Zr₃Ag₂PdAl₃ (P-62m) by OFR2 => E_f -0.47 eV/atom